Computed values

Q: What does RPBE//rev-vdW-DF2 give for the reaction Ru(cymene)(chd)* + O* → Ru(cymene)* + cyclo[CH(O)CH2CH2CHCHCH]* on Ru(0001) (chd: 1,3-cyclohexadiene, cymene: p-cymene) (remark: this method puts whole depositions too far uphill)?
A: The reaction energy (each species adsorbed separately) is -1.77 eV.